amorphous InGaZnO4 (cooled at 3 K/ps), Zn atom (bonded to 4 O; 2.46 Å from the defect) at interstitial H (charge -1; as a hydroxyl; nearest metals Ga at 2.4 Å, Zn at 2.5 Å, Zn at 2.9 Å, Zn at 2.9 Å and Ga at 3.1 Å) by DFT-r2SCAN (remark: not checked against measurements; a learned potential made the glass; metals trap two of the electrons, and in HSE06 such forms are almost never as stable as charge +1; without the cell's charged background, about 0.2 eV higher per unit of positive charge; with the core hole its sign may differ) → initial-state zinc 1s core-electron binding energy minus its mean value in the film without defects -0.20 eV, initial-state Zn 1s core-level binding energy shift relative to the same atom in the defect-free structure -0.16 eV
amorphous In-Zn oxide (In:Zn = 1:1), Zn atom (bonded to 4 O; 3.02 Å from the defect) at an O vacancy (charge 0; the missing O was bonded to 1 In and 3 Zn; nearest metals Zn at 1.4 Å, Zn at 1.8 Å, Zn at 1.9 Å, In at 2.3 Å and Zn at 3.0 Å) by DFT-r2SCAN (remark: not checked against measurements; a learned potential made the glass; with the core hole its sign may differ) → initial-state zinc 1s core-electron binding energy minus its mean value in the film without defects 0.01 eV, initial-state Zn 1s core-level binding energy shift relative to the same atom in the defect-free structure 0.11 eV
amorphous In-Ga-Zn-O (In:Ga:Zn = 1:3:2), Zn atom (with a share of the trapped electrons; neighbours O at 1.98, 2.04 and 2.19 Å; nearest metal Ga at 2.37 Å; 2.45 Å from the defect) at interstitial H (charge -1; as a hydroxyl; nearest metals Ga at 2.3 Å, Zn at 2.5 Å, Ga at 2.8 Å, Zn at 2.8 Å and Ga at 2.9 Å) by DFT-r2SCAN (remark: not checked against measurements; a learned potential made the glass; metals trap two of the electrons, and in HSE06 such forms are almost never as stable as charge +1; without the cell's charged background, about 0.2 eV higher per unit of positive charge; with the core hole its sign may differ) → initial-state zinc 1s core-electron binding energy minus its mean value in the film without defects 0.69 eV, initial-state Zn 1s core-level binding energy shift relative to the same atom in the defect-free structure -0.03 eV
amorphous Ga-Zn oxide (Ga:Zn = 1:2), Zn atom (bonded to 4 O; 3.71 Å from the defect) at interstitial H (charge -1; as a hydroxyl; nearest metals Ga at 2.3 Å, Zn at 2.4 Å, Ga at 2.7 Å, Ga at 2.8 Å and Zn at 2.9 Å) by DFT-r2SCAN (remark: not checked against measurements; a learned potential made the glass; metals trap two of the electrons, and in HSE06 such forms are almost never as stable as charge +1; without the cell's charged background, about 0.2 eV higher per unit of positive charge; with the core hole its sign may differ) → initial-state zinc 1s core-electron binding energy minus its mean value in the film without defects -0.09 eV, initial-state Zn 1s core-level binding energy shift relative to the same atom in the defect-free structure 0.01 eV
indium zinc oxide (amorphous, 1 In per 2 Zn), Zn atom (bonded to 5 O; 3.74 Å from the defect) at an O vacancy holding one H (charge +1; as H on metal; the missing O was bonded to 2 In and 2 Zn; nearest metals Zn at 1.9 Å, In at 2.1 Å, In at 2.3 Å, Zn at 2.9 Å and Zn at 3.5 Å) by DFT-r2SCAN (remark: not checked against measurements; a learned potential made the glass; without the cell's charged background, about 0.2 eV higher per unit of positive charge; with the core hole its sign may differ) → initial-state zinc 1s core-electron binding energy minus its mean value in the film without defects -0.05 eV, initial-state Zn 1s core-level binding energy shift relative to the same atom in the defect-free structure 0.06 eV
gallium zinc oxide (amorphous, 1 Ga per 5 Zn), Zn atom (bonded to 4 O; 3.56 Å from the defect) at an O vacancy holding one H (charge +1; as H on metal; the missing O was bonded to 4 Zn; nearest metals Zn at 1.7 Å, Zn at 2.1 Å, Zn at 2.7 Å, Zn at 2.7 Å and Ga at 3.2 Å) by DFT-r2SCAN (remark: not checked against measurements; a learned potential made the glass; without the cell's charged background, about 0.2 eV higher per unit of positive charge; with the core hole its sign may differ) → initial-state zinc 1s core-electron binding energy minus its mean value in the film without defects 0.24 eV, initial-state Zn 1s core-level binding energy shift relative to the same atom in the defect-free structure 0.06 eV
indium zinc oxide (amorphous, 1 In per 3 Zn), Zn atom (bonded to 4 O; 3.99 Å from the defect) at an O vacancy holding two H (charge 0; as two H on metals; the missing O was bonded to 1 In and 3 Zn; nearest metals Zn at 2.1 Å, Zn at 2.1 Å, Zn at 2.3 Å, In at 2.3 Å and Zn at 3.2 Å) by DFT-r2SCAN (remark: not checked against measurements; a learned potential made the glass; with the core hole its sign may differ) → initial-state zinc 1s core-electron binding energy minus its mean value in the film without defects 0.06 eV, initial-state Zn 1s core-level binding energy shift relative to the same atom in the defect-free structure 0.01 eV
amorphous In-Ga-Zn-O (In:Ga:Zn = 3:1:2), Zn atom (bonded to 5 O; 2.65 Å from the defect) at an O vacancy holding two H (charge +2; as one H on metal and a hydroxyl; the missing O was bonded to 2 In and 1 Ga; nearest metals In at 2.1 Å, In at 2.4 Å, Ga at 2.4 Å, Ga at 3.2 Å and Zn at 3.5 Å) by DFT-r2SCAN (remark: not checked against measurements; a learned potential made the glass; without the cell's charged background, about 0.2 eV higher per unit of positive charge; with the core hole its sign may differ) → initial-state zinc 1s core-electron binding energy minus its mean value in the film without defects 0.20 eV, initial-state Zn 1s core-level binding energy shift relative to the same atom in the defect-free structure 0.17 eV
amorphous In-Ga-Zn-O (In:Ga:Zn = 1:1:4), Zn atom (bonded to 4 O; 3.76 Å from the defect) at an O vacancy (charge 0; the missing O was bonded to 1 In, 1 Ga and 2 Zn; nearest metals Ga at 1.6 Å, Zn at 1.7 Å, In at 2.4 Å, Zn at 2.6 Å and Zn at 3.3 Å) by DFT-r2SCAN (remark: not checked against measurements; a learned potential made the glass; with the core hole its sign may differ) → initial-state zinc 1s core-electron binding energy minus its mean value in the film without defects 0.14 eV, initial-state Zn 1s core-level binding energy shift relative to the same atom in the defect-free structure 0.05 eV
amorphous In-Ga-Zn-O (In:Ga:Zn = 1:1:2), Zn atom (bonded to 4 O; 3.88 Å from the defect) at an O vacancy (charge +2; the missing O was bonded to 1 In and 2 Ga; nearest metals In at 2.2 Å, Ga at 3.0 Å, Ga at 3.0 Å, Zn at 3.1 Å and Ga at 3.4 Å) by DFT-r2SCAN (remark: not checked against measurements; a learned potential made the glass; without the cell's charged background, about 0.2 eV higher per unit of positive charge; with the core hole its sign may differ) → initial-state zinc 1s core-electron binding energy minus its mean value in the film without defects 0.15 eV, initial-state Zn 1s core-level binding energy shift relative to the same atom in the defect-free structure 0.02 eV
amorphous In-Ga-Zn oxide (In:Ga:Zn = 3:1:1), Zn atom (bonded to 4 O; 3.14 Å from the defect) at interstitial H (charge -1; as a hydroxyl; nearest metals In at 2.7 Å, In at 2.8 Å, In at 2.9 Å, Ga at 2.9 Å and Zn at 3.1 Å) by DFT-r2SCAN (remark: not checked against measurements; a learned potential made the glass; it may ionize in a larger cell; metals trap two of the electrons, and in HSE06 such forms are almost never as stable as charge +1; includes a lasting rearrangement of the glass; without the cell's charged background, about 0.2 eV higher per unit of positive charge; with the core hole its sign may differ) → initial-state zinc 1s core-electron binding energy minus its mean value in the film without defects 0.00 eV, initial-state Zn 1s core-level binding energy shift relative to the same atom in the defect-free structure -0.04 eV
amorphous In-Ga-Zn-O (In:Ga:Zn = 4:2:3), Zn atom (bonded to 4 O; 3.67 Å from the defect) at an O vacancy (charge 0; the missing O was bonded to 3 In and 1 Zn; nearest metals In at 1.9 Å, In at 2.2 Å, Zn at 2.3 Å, In at 2.3 Å and Zn at 3.2 Å) by DFT-r2SCAN (remark: not checked against measurements; a learned potential made the glass; it may ionize in a larger cell; with the core hole its sign may differ) → initial-state zinc 1s core-electron binding energy minus its mean value in the film without defects 0.25 eV, initial-state Zn 1s core-level binding energy shift relative to the same atom in the defect-free structure -0.04 eV
amorphous In-Ga-Zn-O (In:Ga:Zn = 2:1:1), Zn atom (with a share of the trapped electrons; neighbours O at 1.93, 2.01 and 2.22 Å; nearest metal Ga at 2.37 Å; 4.56 Å from the defect) at an O vacancy holding one H (charge -1; as H on metal; the missing O was bonded to 3 In and 1 Ga; nearest metals In at 1.8 Å, In at 2.4 Å, Ga at 2.6 Å, In at 3.5 Å and In at 3.6 Å) by DFT-r2SCAN (remark: not checked against measurements; a learned potential made the glass; it may ionize in a larger cell; metals trap two of the electrons, and in HSE06 such forms are almost never as stable as charge +1; includes a lasting rearrangement of the glass; without the cell's charged background, about 0.2 eV higher per unit of positive charge; with the core hole its sign may differ) → initial-state zinc 1s core-electron binding energy minus its mean value in the film without defects 0.42 eV, initial-state Zn 1s core-level binding energy shift relative to the same atom in the defect-free structure 0.48 eV
amorphous In-Zn oxide (In:Zn = 1:5), Zn atom (bonded to 4 O; 2.85 Å from the defect) at interstitial H (charge -1; as H on metal; nearest metals Zn at 1.6 Å, Zn at 1.7 Å, Zn at 2.7 Å, Zn at 2.7 Å and Zn at 2.8 Å) by DFT-r2SCAN (remark: not checked against measurements; a learned potential made the glass; usually not the lowest form at this charge; without the cell's charged background, about 0.2 eV higher per unit of positive charge; with the core hole its sign may differ) → initial-state zinc 1s core-electron binding energy minus its mean value in the film without defects -0.15 eV, initial-state Zn 1s core-level binding energy shift relative to the same atom in the defect-free structure -0.18 eV
amorphous In-Ga-Zn-O (In:Ga:Zn = 4:1:1), Zn atom (bonded to 4 O; 2.96 Å from the defect) at an O vacancy holding one H (charge +1; as H on metal; the missing O was bonded to 3 In and 1 Zn; nearest metals In at 2.0 Å, In at 2.2 Å, Zn at 2.3 Å, In at 2.4 Å and Zn at 3.2 Å) by DFT-r2SCAN (remark: not checked against measurements; a learned potential made the glass; without the cell's charged background, about 0.2 eV higher per unit of positive charge; with the core hole its sign may differ) → initial-state zinc 1s core-electron binding energy minus its mean value in the film without defects 0.01 eV, initial-state Zn 1s core-level binding energy shift relative to the same atom in the defect-free structure 0.07 eV
amorphous In-Ga-Zn-O (In:Ga:Zn = 5:1:6), Zn atom (bonded to 4 O; 2.24 Å from the defect) at an O vacancy holding one H (charge -1; as H on metal; the missing O was bonded to 1 In and 3 Zn; nearest metals Zn at 1.6 Å, Zn at 1.8 Å, In at 2.0 Å, Zn at 2.2 Å and Zn at 3.1 Å) by DFT-r2SCAN (remark: not checked against measurements; a learned potential made the glass; it may ionize in a larger cell; metals trap two of the electrons, and in HSE06 such forms are almost never as stable as charge +1; without the cell's charged background, about 0.2 eV higher per unit of positive charge; with the core hole its sign may differ) → initial-state zinc 1s core-electron binding energy minus its mean value in the film without defects 0.39 eV, initial-state Zn 1s core-level binding energy shift relative to the same atom in the defect-free structure 0.39 eV
gallium zinc oxide (amorphous, 1 Ga per 1 Zn), Zn atom (bonded to 4 O; 3.30 Å from the defect) at interstitial H (charge -1; as H on metal; nearest metals Zn at 1.7 Å, Zn at 1.9 Å, Ga at 2.4 Å, Ga at 3.2 Å and Zn at 3.3 Å) by DFT-r2SCAN (remark: not checked against measurements; a learned potential made the glass; usually not the lowest form at this charge; without the cell's charged background, about 0.2 eV higher per unit of positive charge; with the core hole its sign may differ) → initial-state zinc 1s core-electron binding energy minus its mean value in the film without defects 0.04 eV, initial-state Zn 1s core-level binding energy shift relative to the same atom in the defect-free structure -0.18 eV
amorphous In-Ga-Zn-O (In:Ga:Zn = 1:2:1), Zn atom (neighbours O at 1.92, 1.97 and 1.98 Å; H at 1.68 Å; nearest metal Ga at 3.04 Å; 1.68 Å from the defect) at interstitial H (charge -1; as H on metal; nearest metals Zn at 1.7 Å, In at 2.0 Å, In at 2.6 Å, Zn at 3.0 Å and Ga at 3.1 Å) by DFT-r2SCAN (remark: not checked against measurements; a learned potential made the glass; usually not the lowest form at this charge; without the cell's charged background, about 0.2 eV higher per unit of positive charge; with the core hole its sign may differ) → initial-state zinc 1s core-electron binding energy minus its mean value in the film without defects 0.44 eV, initial-state Zn 1s core-level binding energy shift relative to the same atom in the defect-free structure 0.44 eV
amorphous In-Ga-Zn-O (In:Ga:Zn = 10:1:1), Zn atom (bonded to 5 O; 3.59 Å from the defect) at interstitial H (charge -1; as H on metal; nearest metals In at 1.8 Å, In at 2.1 Å, In at 2.9 Å, In at 2.9 Å and In at 3.2 Å) by DFT-r2SCAN (remark: not checked against measurements; a learned potential made the glass; usually not the lowest form at this charge; without the cell's charged background, about 0.2 eV higher per unit of positive charge; with the core hole its sign may differ) → initial-state zinc 1s core-electron binding energy minus its mean value in the film without defects -0.45 eV, initial-state Zn 1s core-level binding energy shift relative to the same atom in the defect-free structure 0.04 eV
gallium zinc oxide (amorphous, 2 Ga per 1 Zn), Zn atom (bonded to 4 O; 3.86 Å from the defect) at interstitial H (charge -1; as H on metal; nearest metals Ga at 1.6 Å, Ga at 2.1 Å, Ga at 2.9 Å, Zn at 3.1 Å and Zn at 3.2 Å) by DFT-r2SCAN (remark: not checked against measurements; a learned potential made the glass; usually not the lowest form at this charge; includes a lasting rearrangement of the glass; without the cell's charged background, about 0.2 eV higher per unit of positive charge; with the core hole its sign may differ) → initial-state zinc 1s core-electron binding energy minus its mean value in the film without defects 0.46 eV, initial-state Zn 1s core-level binding energy shift relative to the same atom in the defect-free structure -0.01 eV
amorphous In-Ga-Zn oxide (In:Ga:Zn = 2:1:2), Zn atom (bonded to 4 O; 3.49 Å from the defect) at an O vacancy (charge +2; the missing O was bonded to 1 Ga and 3 Zn; nearest metals Ga at 2.1 Å, Zn at 2.2 Å, Zn at 2.3 Å, Zn at 2.7 Å and Zn at 3.2 Å) by DFT-r2SCAN (remark: not checked against measurements; a learned potential made the glass; includes a lasting rearrangement of the glass; without the cell's charged background, about 0.2 eV higher per unit of positive charge; with the core hole its sign may differ) → initial-state zinc 1s core-electron binding energy minus its mean value in the film without defects 0.06 eV, initial-state Zn 1s core-level binding energy shift relative to the same atom in the defect-free structure 0.19 eV